We ran RPBE//rev-vdW-DF2 on elementary dissociation Al(N(CH3)2)3* → Al(N(CH3)2)2* + N(CH3)2* on NiAl(100) terminated by Al and found that its energy barrier for the surface reaction from the adsorbed initial state is 0.54 eV and its ETS − E(gas-phase reactant) is -1.18 eV.
When the formation of N(CH3)2* and NH2* from (CH3)2NNH2* on molybdenum (110) precovered with CH2CHCH2 at an areal density of 2.7 × 10¹⁴ cm⁻² (slab cell with a surface area of 1.12 nm²) is calculated with rev-vdW-DF2 (remark: this method missed its lab check on clean surfaces' barriers; the layer rearranges into a higher form than its reference, and a lower one may exist), the energy barrier for the surface reaction from the adsorbed initial state is 0.37 eV and the transition-state energy relative to that on the clean surface, both referenced to the gas phase is 0.81 eV.
We ran rev-vdW-DF2 on the reaction Mo(cyclo[CCHCHCHCH])* → Mo* + cyclo[CCHCHCHCH]* on Mo/N-terminated β-Mo2N(001) (remark: this method missed its lab check; DFT didn't follow the whole path) and found that its energy barrier for the surface reaction from the adsorbed initial state is 1.57 eV.
When the reaction Al(N(CH3)2)(CH3)* → Al(CH3)* + N(CH3)2* on Al-terminated D023-ZrAl3(110) is calculated with rev-vdW-DF2 (remark: this method missed its lab check), the energy barrier for the surface reaction from the adsorbed initial state is 0.72 eV.
We ran RPBE//rev-vdW-DF2 on the reaction Ti(N(CH3)2)2Cl2* → Ti(N(CH3)2)Cl2* + N(CH3)2* on Si-terminated C54-TiSi2(111) precovered with 17.6 Ti per nm² (1.36 nm² cell) (remark: the program warned about an electronic state; an adsorbed state may be short-lived; it may split as it lands) and found that its energy barrier for the surface reaction from the adsorbed initial state is 0.09 eV.
We ran rev-vdW-DF2 on the reaction Cu(Me-amd)* → Cu* + Me-amd* on Al/Cu-terminated θ-CuAl2(101) (Me-amd: N,N'-dimethylacetamidinate) (remark: this method missed its lab check) and found that its energy barrier for the surface reaction from the adsorbed initial state is 0.39 eV and its ETS − E(gas-phase reactant) is -4.38 eV.
We ran RPBE//rev-vdW-DF2 on the SiHI2–H bond-breaking step SiH2I2* → SiHI2* + H* on Si-terminated t-MoSi2(112) with 1.8 C6H6 nm⁻² preadsorbed (slab cell with a surface area of 1.65 nm²) (remark: the reactant is unbound in this method, so this means little) and found that its energy barrier for the surface reaction from the adsorbed initial state is 0.38 eV.
When the reaction Co(tmeda)Cl2* → CoCl2* + tmeda* on Si-terminated CoSi2(111) (tmeda: tetramethylethylenediamine) is calculated with RPBE//rev-vdW-DF2, the energy barrier for the surface reaction from the adsorbed initial state is 0.47 eV and the ETS − E(gas-phase reactant) is 0.17 eV.
When the reaction Ni(CH2CHCH2)(Cp)* → Ni(CH2CHCH2)* + (Cp)* on Si-terminated NiSi2(111) precovered with 2.6 N(CH3)2 per nm² (slab cell with a surface area of 1.15 nm²) is calculated with r2SCAN+rVV10//rev-vdW-DF2 (remark: the same calculation in rev-vdW-DF2 missed its lab check on clean surfaces' barriers), the energy barrier for the surface reaction from the adsorbed initial state is 0.67 eV and the ETS − E(gas-phase reactant) is -0.78 eV.
We ran rev-vdW-DF2 on the reaction Al(CH3)* → Al* + CH3* on Al-terminated Ni2Al3(10-11) (remark: this method missed its lab check; the barrier may be too low, as DFT didn't follow the whole path) and found that its energy barrier for the surface reaction from the adsorbed initial state is 0.72 eV.
We ran r2SCAN+rVV10//rev-vdW-DF2 on the reaction Rh(hfac)(CO)2* → Rh(CO)2* + hfac* on Rh(211) precovered with 5.6 O per nm² (1.78 nm² cell, hfac: hexafluoroacetylacetonate) (remark: the same calculation in rev-vdW-DF2 missed its lab check on clean surfaces' barriers; the slab's lower magnetic state isn't used; DFT didn't follow the whole path) and found that its energy barrier for the surface reaction from the adsorbed initial state is 0.79 eV and its ETS − E(gas-phase reactant) is -1.96 eV.
We ran RPBE//rev-vdW-DF2 on the reaction CHCHCHCHCCHCH* → CHCHCHCHC* + C2H2* on Al/Cu-terminated η2-CuAl(001) (axes b < c < a) (remark: the surface itself rearranges; only an estimate, as no saddle converged) and found that its energy barrier for the surface reaction from the adsorbed initial state is 1.98 eV.
We ran RPBE//rev-vdW-DF2 on the reaction SiH3N(CH3)2* → N(CH3)2* + SiH3* on Co/Si-terminated CoSi(100) precovered with 1.9 (EtCp) per nm² (slab cell with a surface area of 1.56 nm²) (remark: an adsorbed state may be short-lived; it may split as it lands; only an estimate, as no saddle converged) and found that its energy barrier for the surface reaction from the adsorbed initial state is 0.60 eV.
We ran r2SCAN+rVV10//rev-vdW-DF2 on the reaction N2H4* → 2 NH2* on Ru(0001) precovered with 3.1 Me-amd per nm² (1.59 nm² cell, Me-amd: N,N'-dimethylacetamidinate) (remark: the same calculation in rev-vdW-DF2 missed its lab check on clean surfaces' barriers) and found that its energy barrier for the surface reaction from the adsorbed initial state is 0.54 eV and its activation barrier for the back reaction starting from separately adsorbed products is 2.71 eV.
We ran rev-vdW-DF2 on the reaction Ti(CH3CH(CH3)O)4* → Ti(CH3CH(CH2)O)(CH3CH(CH3)O)3* + H* on Si/Ti-terminated Ti5Si3(0001) (remark: this method missed its lab check; the program warned about an electronic state) and found that its energy barrier for the surface reaction from the adsorbed initial state is 0.82 eV and its ETS − E(gas-phase reactant) is -2.92 eV.
When the reaction Ru(Me-amd)2* → Ru(Me-amd)* + Me-amd* on Al/Ru-terminated RuAl(110) (Me-amd: N,N'-dimethylacetamidinate) is calculated with optB88-vdW//rev-vdW-DF2 (remark: the same calculation in rev-vdW-DF2 missed its lab check; the barrier may be far too high, as the path may not begin at the reactant's lowest pose), the energy barrier for the surface reaction from the adsorbed initial state is 1.77 eV.
We ran rev-vdW-DF2 on the reaction SiH2Cl2* → SiH2Cl* + Cl* on Si-terminated MnP-type RhSi(011) (axes b < a < c) precovered with 12.6 Si per nm² (1.58 nm² cell) (remark: this method missed its lab check on clean surfaces' barriers; the search may have missed a lower arrangement of the layer) and found that its energy barrier for the surface reaction from the adsorbed initial state is 0.55 eV and its ETS − E(gas-phase reactant) is 0.13 eV.
We ran optB88-vdW//rev-vdW-DF2 on the reaction OCCH2CO* → CH2CO* + CO* on Ir(100) (remark: the same calculation in rev-vdW-DF2 missed its lab check) and found that its energy barrier for the surface reaction from the adsorbed initial state is 0.50 eV.
We ran rev-vdW-DF2 on the decomposition of adsorbed SiHN(CH2CH(CH3)(O))(CH3)2 to adsorbed 1-dimethylamino-2-propoxide and adsorbed SiH on Ni(111) (dmap: 1-dimethylamino-2-propoxide) (remark: this method missed its lab check) and found that its energy barrier for the surface reaction from the adsorbed initial state is 0.27 eV.
We ran rev-vdW-DF2 on the reaction CNH* → NH* + C* on Pt(111) (remark: this method missed its lab check; the saddle has no imaginary mode on a rigid slab; a much lower path may exist) and found that its energy barrier for the surface reaction from the adsorbed initial state is 1.92 eV.
We ran optB88-vdW//rev-vdW-DF2 on the reaction Hf(N(CH3)2)4(NH3)* → Hf(N(CH3)2)4(NH2)* + H* on Hf/N-terminated HfN(100) (remark: the same calculation in rev-vdW-DF2 missed its lab check; further bonds break past the saddle) and found that its energy barrier for the surface reaction from the adsorbed initial state is 1.49 eV.
We ran optB88-vdW//rev-vdW-DF2 on dissociation of adsorbed SiHF into SiF* and H* on Si-terminated Mo5Si3(110) (remark: the same calculation in rev-vdW-DF2 missed its lab check; the barrier may be too low, as DFT didn't follow the whole path) and found that its energy barrier for the surface reaction from the adsorbed initial state is 0.65 eV.
We ran rev-vdW-DF2 on Si3H8* → SiH3SiH2SiH2* + H* on O-precovered, Si-terminated Mo3Si(110) (17.0 O/nm²) (slab cell with a surface area of 1.35 nm²) (remark: this method missed its lab check on clean surfaces' barriers; the surface itself rearranges; the layer rearranges into a lower form than its reference; an adsorbed state may be short-lived; it may split as it lands; the layer has a lower arrangement that the search missed; counts from the reactant's rearranged layer; the top may be too high, as its layer is in a higher form than the reactant's; the search may have missed a lower arrangement of the layer; may include a further rebuilding of the surface; a lower path, on which other bonds change too, may exist) and found that its energy barrier for the surface reaction from the adsorbed initial state is 1.15 eV.
We ran rev-vdW-DF2 on the reaction SiH3N(CH3)2* → N(CH3)2* + SiH3* on Si-terminated HfSi(210) (axes b < c < a) (remark: this method missed its lab check) and found that its energy barrier for the surface reaction from the adsorbed initial state is 0.57 eV and its ETS − E(gas-phase reactant) is -1.22 eV.
When the reaction H2* → 2 H* on Si-terminated tetragonal WSi2(112) precovered with 4.8 CH per nm² (1.24 nm² cell) is calculated with optB88-vdW//rev-vdW-DF2 (remark: the same calculation in rev-vdW-DF2 missed its lab check on clean surfaces' barriers; the surface itself rearranges), the energy barrier for the surface reaction from the adsorbed initial state is 0.69 eV, the activation barrier for the back reaction starting from separately adsorbed products is 2.00 eV and the ETS − E(gas-phase reactant) is 0.59 eV.
When the reaction Ni(iPr-amd)2* → Ni(iPr-amd)* + iPr-amd* on Ni/Si-terminated NiSi(111) precovered with 3.9 CH3 per nm² (1.54 nm² cell, iPr-amd: N,N'-diisopropylacetamidinate) is calculated with r2SCAN+rVV10//rev-vdW-DF2 (remark: the same calculation in rev-vdW-DF2 missed its lab check on clean surfaces' barriers; an adsorbed state may be short-lived; the surface itself rearranges; the layer rearranges into a higher form than its reference, and a lower one may exist; a lower path may have been missed), the energy barrier for the surface reaction from the adsorbed initial state is 0.20 eV.
When SiH3N(CH3)2* dissociation to SiH2N(CH3)2* + H* over Si-precovered, Si-terminated NbSi2(10-12) (13.7 adatoms/nm²) (slab cell with a surface area of 1.53 nm²) is calculated with r2SCAN+rVV10//rev-vdW-DF2 (remark: the same calculation in rev-vdW-DF2 missed its lab check on clean surfaces' barriers; the surface itself rearranges; the layer has a lower arrangement that the search missed; the barrier may be too high, as the path starts above the reactants' lowest state), the energy barrier for the surface reaction from the adsorbed initial state is 1.02 eV.